Crystal, Symmetry, Case, Theory, Remark, Result, measured
AlGa2B2N5, R3m, at a pressure of 3 GPa, LAK, -, hole mass (harmonic mean over directions) 0.705 m_e, -
ZnCd3Se2Te2, R3m, -, DFT (LDA), doubtful: the gap is so narrow that the bands may be inverted, hole mass (harmonic mean over directions) 0.131 m_e, -
C5H5FBrN, P21/m, at 6 GPa, r²SCAN+D4, -, hole mass (harmonic mean over directions) 1.683 m_e, -
Ca8BiPTe4Br2, C222, -, DFT-PBEsol, -, hole mass (harmonic mean over directions) 0.302 m_e, -
IrTe6Br3, R-3c, uniaxial strain ε = +1.5% along [0001], r²SCAN+rVV10, -, "hole mass (harmonic mean over directions) 0.633 m_e; energy relative to the unstrained cell 1.239 meV/atom; uniaxial stress, positive in tension 0.878 GPa", -
Ge2SnSiO8, Pmmm, uniaxial strain ε = +1% along [001], DFT-r2SCAN, -, "hole mass (harmonic mean over directions) 1.520 m_e; energy relative to the unstrained cell 1.067 meV/atom; uniaxial stress, positive in tension 4.492 GPa", -
TaYN2O, P4mm, at a pressure of 10 GPa, DFT-PBEsol, -, hole mass (harmonic mean over directions) 0.383 m_e, -
delafossite CuInO2, R-3m, +1.5% shear strain between [1-100] and [11-20], DFT-PBEsol, doubtful, hole mass (harmonic mean over directions) 2.889 m_e, -
C5H5BrClN, Pca21, at 2 GPa, DFT-r2SCAN, doubtful, hole mass (harmonic mean over directions) 3.205 m_e, -
SnPb2CaTe3S, Pm, -, mTASK, doubtful, hole mass (harmonic mean over directions) 0.157 m_e, -
Bi2SSe2, C2/m, at 0.5 GPa, mTASK, -, hole mass (harmonic mean over directions) 0.736 m_e, -
ZnCdMgSe3, Imm2, -, HLE17, -, hole mass (harmonic mean over directions) 0.516 m_e, -
C4H4Cl2HgN2O, P21/c, at 3 GPa, rVV10, doubtful, hole mass (harmonic mean over directions) 5.391 m_e, -
monoclinic TaBiBa2O6, -, under biaxial strain of +3% in the (010) plane, HLE16, doubtful, hole mass (harmonic mean over directions) 0.489 m_e, -
Cd2Pb3S5, C2/m, -, DFT-PBEsol, -, hole mass (harmonic mean over directions) 0.256 m_e, -
LaRbSe2, R-3m, -, DFT (LDA), -, hole mass (harmonic mean over directions) 0.568 m_e, -
NbAlPb2O6, Fm-3m, uniaxial strain ε = +2.4% along [110], DFT-PBEsol, -, "hole mass (harmonic mean over directions) 0.401 m_e; energy relative to the unstrained cell 4.980 meV/atom; uniaxial stress, positive in tension 5.743 GPa", -
C6H2F4O2, P2_1/c, -, r²SCAN+D3(BJ), doubtful, hole mass (harmonic mean over directions) 7.787 m_e, -
NbYSe4, I4_1/a, -, DFT-PBEsol, doubtful, hole mass (harmonic mean over directions) 0.680 m_e, -
HgZn5Te6, P1, -, DFT-r2SCAN, doubtful, hole mass (harmonic mean over directions) 0.328 m_e, -
C18H16Cl2N4Pd, P-1, at a pressure of 0.5 GPa, HSE06+D3, doubtful, hole mass (harmonic mean over directions) 5.762 m_e, -
TiMg6O8, Fm-3m, uniaxial strain ε = +2% along [001], LAK, -, hole mass (harmonic mean over directions) 1.936 m_e, -
CdSrH4F8, F222, -, DFT-PBEsol, doubtful, hole mass (harmonic mean over directions) 8.241 m_e, -
AuAsS4, C2/c, -, DFT (LDA), -, hole mass (harmonic mean over directions) 1.711 m_e, -
BaTeH6, C2, -, DFT-PBEsol, -, hole mass (harmonic mean over directions) 0.969 m_e; shear modulus (Hill average) 10.00 GPa; Young's modulus (Hill average) 26.13 GPa; Poisson's ratio (Hill average) 0.307; longitudinal speed of sound in a polycrystal 2.914 km/s, -
Mg2TeSO8, P-4m2, -, DFT-r2SCAN, doubtful, hole mass (harmonic mean over directions) 3.300 m_e, -
MgGeS3, Pnma, -, DFT (LDA), -, hole mass (harmonic mean over directions) 0.301 m_e, -
BaSr2Bi2O6, I4/mmm, -, DFT-PBEsol, -, hole mass (harmonic mean over directions) 0.235 m_e, -
C23H12F3NO6S4, P-1, at a pressure of 2 GPa, DFT (LDA), doubtful: the cell isn't fully relaxed, hole mass (harmonic mean over directions) 2.837 m_e, -
Lu3SbO3, C2/m, -, DFT-r2SCAN, -, hole mass (harmonic mean over directions) 0.301 m_e, -
In4ZnP4S, R3m, -, DFT-PBEsol, -, hole mass (harmonic mean over directions) 0.158 m_e, -
MgTiO3, Cmcm, on the lattice of MgSiO3, DFT-r2SCAN, -, hole mass (harmonic mean over directions) 0.749 m_e; shear modulus (Hill average) 142.1 GPa; Young's modulus (Hill average) 379.2 GPa; Poisson's ratio (Hill average) 0.335; longitudinal speed of sound in a polycrystal 10.77 km/s, "unstrained MgTiO3 (ilmenite structure, R-3): longitudinal speed of sound = 8.38 km/s (polycrystal)"